According to r²SCAN with HSE06 band edges, a copper-on-bismuth antisite (CuBi) in triclinic BiCuO<sub>8</sub>W<sub>2</sub> (space group P-1, no. 2) (remark: further charges may be stable) has a N<sub>unpaired</sub> (q = -1) of 1 and a N<sub>unpaired</sub> (q = -2) of 0.00.